{"formula": "Au₅AgSi", "sg": "P4/mmm, #123", "xc": "HISS+SOC", "remark": "doubtful", "mean density of states in a window of roughly ±0.2 eV centred on EF [states/eV per atom]": 0.313}
{"formula": "Ti2RuZn", "sg": "P4/mmm", "case": "-1% uniaxial strain along [001]", "xc": "SCAN", "mean density of states in a window of roughly ±0.2 eV centred on EF [states/eV per atom]": 0.381, "Fermi-surface average of vF [10⁵ m/s]": 3.289}
{"formula": "BaRuIn₃", "sg": "Pm-3m, #221", "xc": "DFT-HSE06", "mean density of states in a window of roughly ±0.2 eV centred on EF [states/eV per atom]": 0.538, "VRH shear modulus G [GPa]": 34.92, "Young's modulus (Voigt–Reuss–Hill average) [GPa]": 89.34, "C11 [GPa]": 174.3, "C12 [GPa]": 13.93, "C44 [GPa]": 18.47}
{"formula": "MnRh₂Ga", "sg": "Fm-3m, #225", "xc": "PBEsol+SOC", "mean density of states in a window of roughly ±0.2 eV centred on EF [states/eV per atom]": 0.627, "largest atomic spin magnetic moment [μB]": 3.414, "largest single-atom μ_orb (magnitude) [μB]": 0.033}
{"formula": "OsPdP", "sg": "F-43m, #216", "case": "on the lattice of OsPdAs", "xc": "r²SCAN+SOC", "mean density of states in a window of roughly ±0.2 eV centred on EF [states/eV per atom]": 0.468, "Fermi-surface average of vF [10⁵ m/s]": 6.365}
{"formula": "Ni₃SnN", "sg": "Pm-3m, #221", "case": "-1.5% biaxial strain in the (111) plane", "xc": "DFT (LDA)", "mean density of states in a window of roughly ±0.2 eV centred on EF [states/eV per atom]": 0.746}
{"formula": "SrIrGe₃", "sg": "I4mm, #107", "xc": "DFT-HSE06", "mean density of states in a window of roughly ±0.2 eV centred on EF [states/eV per atom]": 0.273}
{"formula": "Ta₂Pd", "sg": "P4/nmm, #129", "case": "+0.75% shear strain between [001] and [100]", "xc": "r²SCAN+D3(BJ)", "mean density of states in a window of roughly ±0.2 eV centred on EF [states/eV per atom]": 0.771, "strain energy [meV/atom]": 0.278, "shearing stress [GPa]": 0.715}